Crystal, Symmetry, System, Theory, Remark, Result
an O vacancy in amorphous InGaZnO4 of low density (4.75 g/cm³), -, "168-atom sample no. 6, Fermi level at the conduction band minimum, against ½O2", HISS, a learned potential made the glass; not checked against measurements, "formation energy of the energetically most favourable site, charge +2 3.72 eV; formation energy of the energetically most favourable site, charge 0 2.78 eV"
the reaction Ti(N(CH3)2)3(Cp)* → Ti(cyclo[CCHCHCHCH])(N(CH3)2)3* + H* on Si-terminated TiSi(210) (axes b < c < a), -, -, r2SCAN+rVV10//rev-vdW-DF2, this method puts whole depositions too far uphill, ΔE of reaction with adsorbates at infinite separation -1.10 eV
wurtzite-type Al₀.₇₅Sc₀.₂₅N with calcium substituted on 4.17% and silicon on 4.17% of the cation sites, -, "stress-free, one quasi-random Al32Sc12Si2Ca2N48 cell, single domain", r²SCAN, the same calculation in r2SCAN+rVV10 missed its lab check, "piezoelectric coefficient d33 13.8 pm/V; piezoelectric coefficient d31 -5.2 pm/V; piezoelectric coefficient d15 -3.0 pm/V; film piezoelectric modulus d33,f under substrate clamping, along c 8.56 pm/V"
methylated amorphous SiO₂ with 2.8 Si-CH₃/nm² and 1.4 OH/nm² (model of SiOCH), -, "reaction O-[C4H12NSi]* + Ru(acac)3 → O-Ru(acac)2* + [C4H12NSi]acac (Ru(acac)3 = tris(acetylacetonato)ruthenium) at a full inhibitor layer of bis(dimethylamino)dimethylsilane (bound by SiMe2(NMe2)2 + H* → SiC4H12N* + C2H7N; 0.7 per nm²), 1.45 nm² cell", HSE06-D3(BJ)//r2SCAN+rVV10, not checked against measurements; one patch of a glass that a learned potential made; the slab may have a lower form, "ΔE, separated reactants → adsorbed products 0.06 eV; reaction energy from the separated reactants to the separated products 1.75 eV"
reaction Al(C2H5)2(EtCp)* → Al(C2H5)2* + (EtCp)* on Al-terminated RuAl(100), -, -, rev-vdW-DF2, this method puts whole depositions too far uphill, ΔE of reaction with adsorbates at infinite separation 0.08 eV
amorphous Si₃N₄ with 4.3 NH₂ and 4.3 NH per 100 Å² of surface, -, "(1,3-cyclohexadiene)(p-cymene)ruthenium adsorbed on a full inhibitor layer of acetic acid (bound by AcOH + NH2* → C2H3O2* + NH3; 4.3 per nm²), 1.16 nm² cell", HSE06-D3(BJ)//r2SCAN+rVV10, not checked against measurements; one patch of a glass that a learned potential made; the slab has a lower form, E_ads of the molecule (negative = bound) -0.98 eV
"acetic acid adsorbed on fluorinated wurtzite ZnO(10-10), with 11.9 F per nm²", -, "coverage 0.75 per nm², intact", HSE06-D3//r2SCAN+rVV10, "not checked against measurements; the surface is metastable, as it has a lower form", E_ads (negative for stable adsorption) -1.16 eV
clean (110) surface of tungsten, -, "reaction HfCp(NMe2)3 → C11H22HfN3* + H* (by C-H scission; HfCp(NMe2)3 = (cyclopentadienyl)tris(dimethylamido)hafnium), 1.13 nm² cell", rev-vdW-DF2//r2SCAN+rVV10, r2SCAN+rVV10 missed its lab check on barriers; crowded by its periodic images, ETS − E(separated reactants) -2.67 eV
gaseous InMe2(OH), -, name: hydroxodimethylindium, r2SCAN-D4//ωB97X-D3(BJ), not checked against measurements, IP_vert 9.17 eV; adiabatic ionization energy (AIE) 8.40 eV; electron affinity (adiabatic) 0.52 eV; vertical electron detachment energy of the anion 1.24 eV
4H-silicon carbide, "P6₃mc, no. 186", "defect pair of an oxygen-for-carbon substitution and an oxygen-for-carbon substitution, 4H polytype, charge +1, spin 1/2, on the hexagonal site of C and the hexagonal site of C, about C1 symmetry, nucleus: C with 4 Si at 1.85 to 1.90 Å, 4.93 Å from the atom with the most spin", PBEsol on HSE06 geometries, this charge is never the stable one, A_iso(¹³C) 20.5 MHz; b(¹³C) (where A∥ = a + 2b) 0.95 MHz; spin density integrated over the atom's Voronoi cell 0.013 electrons
gaseous GePhCl3, -, -, PBE0-D3(BJ), -, μ 3.66 D; HOMO level -8.01 eV; calculated ε_LUMO − ε_HOMO 6.60 eV; ZPE correction to the electronic energy 250.6 kJ/mol; standard molar entropy at 298 K 442 J/(mol K); harmonic wavenumber of the strongest infrared band 434 1/cm
Ge(100) 2×1 with both atoms of every dimer bearing one Cl, -, "etch step (*Ge)2GeCl2 + Cl(g) → (*Ge)GeCl3 + *Ge• (Cl• breaking the Ge-Ge back bond; once the site has reacted with 1 Cl2), 1.28 nm² cell", HSE06-D3(BJ)//r2SCAN+rVV10, this method missed its lab check on barriers; includes the strain of a crowded layer; semilocal DFT tends to lower or remove radicals' barriers; the path was followed in a higher electronic state; without the halogen atom's spin-orbit coupling, transition-state energy vs. reactants at infinite separation -0.09 eV
La₂Ni₂I, "P6̄m2, no. 187", r2SCAN structure, r2SCAN + Boltzmann transport with a constant mean free path, "not checked against measurements; without dispersion, so weakly bound layers or chains may lie too far apart", "relative resistivity change in a transverse magnetic field (orbital effect, averaged over three axes, B times mean free path of 100 T nm) 2.3 %; relative resistivity change in a transverse magnetic field (orbital effect, averaged over three axes, B times mean free path of 1000 T nm) 55 %; orbital Δρ∥/ρ0 averaged over three axes at Bℓ = 100 T·nm 0.56 %; orbital Δρ∥/ρ0 averaged over three axes at Bℓ = 1000 T·nm 11 %"
N_O defect in a-In-Ga-Zn-O with a cation ratio of In:Ga:Zn = 2:1:1, -, "at an O site originally bonded to Zn at 1.91 Å, Zn at 1.95 Å, In at 2.18 Å, In at 2.28 Å", HISS, "a learned potential made the glass; not checked against measurements, and a related check on crystals missed; a single hole may be bound too weakly; one site in one model", Ec − ε(0/+) 1.43 eV; Ec − ε(−/0) 0.94 eV; ε(0/+) − Ev 1.95 eV; ε(−/0) − Ev 2.44 eV
Sc₄Rh₇Ge₆, "Im3̄m, no. 229", r2SCAN structure, HSE06, -, ρλ at constant λ 22.8 ×10⁻¹⁶ Ω m²
single interstitial K atom in a-ZrSiO₄, -, "charge +1, mean over cells", r²SCAN, a learned potential made the glass, Bader charge of K at the highest-energy point of the migration path 0.81 e; total magnetisation at the diffusion saddle point 0 μ_B; minimum K–neighbour separation at the saddle point of the migration path 2.36 Å; glass strain energy at the top of the migration barrier 1.46 eV
atomic O adsorbed on Ni-terminated δ-Ni2Si(100) (axes b < a < c), -, -, r2SCAN+rVV10//rev-vdW-DF2, the same calculation in rev-vdW-DF2 missed its lab check, formation energy referenced to gas-phase H₂O and H₂ -0.35 eV
ferroelectric Pca21-phase HfO₂ with uncompensated V_O (3.12% of O sites), -, "(001) film at 0% biaxial strain, Hf32O62 cell, single domain, axis 1 the long one and 3 along the polarization as counted from fluorite", r2SCAN+rVV10, not checked against measurements, C44 98 GPa; C55 99 GPa; C66 141 GPa
baddeleyite (zirconium dioxide), -, "interstitial phosphorus, in the growth that favours it most, with chemical potentials relative to the elements of 0 eV for P", r2SCAN with HSE06 band edges, a lower state may be missing; an unsure finite-size correction; not checked against measurements, charge-state +5 formation energy (EF at the VB maximum) -10.24 eV; charge-state +4 formation energy (EF at the VB maximum) -7.03 eV
Σ43 (335)[1-10] symmetric tilt grain boundary in bcc Mo, -, -, PBEsol, not checked against measurements, work of separation of the interface 5.13 J m⁻²
a-In-Zn-O (cation ratio In:Zn = 1:2), -, "O atom (bonded to 2 In and 2 Zn; to 3 In and 2 Zn without the defect; 3.41 Å from the defect) at an O vacancy (charge +2; the missing O was bonded to 4 In; nearest metals In at 2.4 Å, In at 2.4 Å, In at 2.5 Å, In at 2.7 Å and Zn at 3.0 Å)", r²SCAN, "not checked against measurements; a learned potential made the glass; the structure isn't a minimum in HSE06; without the cell's charged background, about 0.2 eV higher per unit of positive charge; with the core hole its sign may differ", O 1s BE shift (initial state only) vs. mean O BE of the defect-free film 0.00 eV; initial-state oxygen 1s core-electron binding energy minus that of the same atom without the defect -0.25 eV
amorphous oxide with a metal composition of In:Ga:Zn = 1:1:2, -, "O atom (bonded to 1 Ga and 3 Zn; 3.21 Å from the defect) at an O vacancy holding two H (charge +2; as one H on metal and a hydroxyl; the missing O was bonded to 3 In and 1 Zn; nearest metals Zn at 1.9 Å, In at 2.0 Å, In at 2.3 Å, In at 2.9 Å and Zn at 3.7 Å)", LAK on r2SCAN geometries, "such values missed their lab check; a learned potential made the glass; the sign means little, as η is near 1", ¹⁷O C_Q -2.18 MHz
Al(N(CH₃)₂)2(C5H5) adsorbed on the mixed Al–Ni termination of NiAl(110), -, -, rev-vdW-DF2, this method missed its lab check, "E_form vs. Al(N(CH₃)₂)2Cp(g) -2.49 eV; ΔE_form (ref. Al(s), CH₄(g), NH₃(g), H₂(g)) 6.73 eV"
gas-phase reaction Cu(hfac)2 → Cu(hfac) + hfac, -, hfac: hexafluoroacetylacetonate, r2SCAN-D4//PBE0-D3(BJ), not checked against measurements, reaction enthalpy ΔrH at T = 298 K 347.7 kJ/mol